Calculated properties

Formula & Space group & System & Functional & Remark & Surface energy [J/m²] \\
\hline
orthorhombic ZnCd2BeAs8 & No. 21 & (0 0 1)-oriented surface & r2SCAN+rVV10 & may be polar & 0.99 \\
trigonal Mg2LuS3 & No. 164 & (10-13)-oriented surface & r2SCAN+rVV10 & - & 0.81 \\
Cs5Ta2Nb3O10F10 & Pc & (010) surface & r2SCAN & - & 0.32 \\
rhombohedral TiSi2C3 & No. 160 & (11-26)-oriented surface & r2SCAN & may be polar & 2.58 \\
tetragonal Tc5Si3 & No. 123 & (1 0 4)-oriented surface & r2SCAN & - & 2.24 \\
orthorhombic InCuP4 & No. 22 & (0 1 0)-oriented surface & r2SCAN & - & 0.89 \\
monoclinic Mn2LiB7 & No. 6 & (1 0 1)-oriented surface, no spin & r2SCAN & - & 1.51 \\
Hf2ZrN4 & Fd-3m & (310) surface & r2SCAN & - & 1.63 \\
monoclinic Ta3SeS8 & No. 11 & (1 0 3)-oriented surface & r2SCAN+rVV10 & - & 0.28 \\
Cs2BrCl5 & P21/m & (101) surface & r2SCAN+rVV10 & - & 0.21 \\
hexagonal ruthenium monoboride & No. 194 & (10-11)-oriented surface & r2SCAN & - & 2.33 \\
Y2PtO5 & C2/m & (60-1) surface & PBEsol & - & 1.26 \\
ZrNb6 & R-3 & (14-50) surface & r2SCAN & - & 2.19 \\
orthorhombic Hg2Se & No. 63 & (1 1 1)-oriented surface & r2SCAN+D4 & - & 0.32 \\
orthorhombic YB2C4 & No. 65 & (0 0 1)-oriented surface & r2SCAN & - & 1.52 \\
orthorhombic Ni2RbP2 & No. 63 & (0 0 1)-oriented surface, no spin & r2SCAN & - & 0.40 \\
tetragonal Pb2Tm2Ca4CO & No. 123 & (1 1 0)-oriented surface & r2SCAN & - & 1.13 \\
trigonal Sr2Na2N & No. 164 & (01-19)-oriented surface & r2SCAN & perhaps lowered by a distortion & 0.34 \\
hexagonal Cd2Hg & No. 194 & (0001)-oriented surface & r2SCAN+rVV10 & - & 0.47 \\
trigonal tin monoxide & No. 159 & (10-10)-oriented surface & r2SCAN+rVV10 & - & 0.40 \\
orthorhombic SnTi2O5 & No. 63 & (1 1 3)-oriented surface & r2SCAN & - & 0.31 \\
rhombohedral SnBaTe2 & No. 166 & (10-17)-oriented surface & r2SCAN & - & 0.22 \\
orthorhombic WMg5C4 & No. 59 & (1 0 1)-oriented surface & r2SCAN & - & 1.54 \\
tetragonal AlGaHgSiAs4 & No. 113 & (1 0 2)-oriented surface & r2SCAN & - & 0.66 \\